PBEsol run on SnSi₉ [I4̄, no. 82] (remark: doubtful) finished: ε_∞ (isotropic average) = 14.37, directionally averaged long-wavelength refractive index = 3.790
HSE06 run on BaSrLaRuO₆ [R3, no. 146], +3% [112̄0] uniaxial strain (remark: not the ground state) finished: maximum atom-resolved spin moment = 1.889 μB, total energy per atom referenced to zero strain = 5.255 meV atom⁻¹, tension-positive uniaxial stress = 3.838 GPa
optB88-vdW run on InGaSbP [Cm, no. 8] (remark: doubtful: it includes the strain energy of another functional's geometry) finished: alloy formation enthalpy from the Cm parent compounds InGaP₂ and InGaSb₂ = 44.47 meV atom⁻¹
LAK run on LiAgAl2S4 [I-42m] finished: formation enthalpy = -1.24 eV atom⁻¹
SCAN+rVV10 run on Hg₂SeS [P1, no. 1] finished: electron effective mass m* = 0.79 mₑ
PET-MAD-S 1.6+D3(BJ) (machine-learned potential) run on LiGeP [P3m1, no. 156] (remark: without LO-TO splitting) finished: highest Γ-point phonon frequency = 374 cm-1
r2SCAN run on TaNi₆Sn [P4/mmm, no. 123] finished: density of states within about 0.2 eV of the Fermi energy = 0.546 states/eV per atom
HSE06 run on Sc₆InN₇ [I4/mmm, no. 139] finished: volume = 11.5 A^3/atom
PBEsol run on Ga₄AsP₃ [Cm, no. 8] finished: volume = 20.7 A^3/atom
BEEF-vdW run on WCuAl [P4/nmm, no. 129] finished: volume = 14.6 A^3/atom
PBEsol run on orthorhombic barium disilicide [Pnma, no. 62], -2% [010] uniaxial strain (remark: doubtful) finished: static ε_r = 20.4
HSE06 run on NbAu₆Ga [P4/mmm, no. 123] finished: calculated band-gap energy = 0.00 eV
rSCAN run on D03 Mg3Y [Fm-3m] finished: density of states within about 0.2 eV of the Fermi energy = 0.428 states/eV per atom, ⟨v_F⟩ = 6.763 10⁵ m/s
r2SCAN run on Al₇N₂P₅ [R3m, no. 160], in the unit cell of Ga₇N₂P₅ finished: calculated band-gap energy = 0.70 eV
LDA run on RbLiWO₄ [I4̄, no. 82] (remark: without LO-TO splitting) finished: highest Γ-point phonon frequency = 961 cm-1
HSE06 run on VCr2 [Fd-3m] finished: density of states within about 0.2 eV of the Fermi energy = 0.662 states/eV per atom
HSE06 run on Ge3SeTe2 [P3m1], -1.2% biaxial strain in the (0001) plane finished: lattice parameter a = 4.049 Å, cell length c = 10.89 Å, volumetric mass density = 5.926 g/cc, mean nearest-neighbour (NN) spacing = 2.739 Å, min. Se–1NN distance = 2.655 Å, distance from Se to its farthest first-shell neighbor = 3.157 Å
r2SCAN run on MgBeSe2 [Pmc21] finished: maximum zone-centre phonon frequency ω_max of the modelled cell = 513.3 cm-1, alloy formation enthalpy from the P63mc parent compounds MgSe and BeSe = 55.31 meV atom⁻¹
PBEsol run on MnFeB₂ [Amm2, no. 38] finished: density of states within about 0.2 eV of the Fermi energy = 0.561 states/eV per atom, ⟨v_F⟩ = 2.919 10⁵ m/s, spin polarization around the Fermi energy = -30.18 %, G_VRH = 182.0 GPa, modulus of elasticity (Hill average) = 452.1 GPa, maximum atom-resolved spin moment = 1.594 μB
HSE06+D3(BJ) run on Y₂SiBr₂ [R3̄m, no. 166] finished: formation enthalpy = -1.73 eV atom⁻¹
PBEsol run on hcp gold finished: density of states within about 0.2 eV of the Fermi energy = 0.302 states/eV per atom, ⟨v_F⟩ = 12.35 10⁵ m/s
rVV10 run on Nb₄C₃ [C2/m, no. 12] finished: density of states within about 0.2 eV of the Fermi energy = 0.412 states/eV per atom
GFN1-xTB (tight binding) run on Si₂Ge₃C [Imm2, no. 44], +1.5% shear, axes [010] and [100] (remark: without LO-TO splitting) finished: highest Γ-point phonon frequency = 498 cm-1
SevenNet-l3i5 (machine-learned potential) run on VFeCoZn [F4̄3m, no. 216] finished: longitudinal sound velocity v_l (polycrystalline) = 5.892 km/s, isotropic aggregate V_S = 2.053 km/s, Θ_D (elastic) = 306.0 K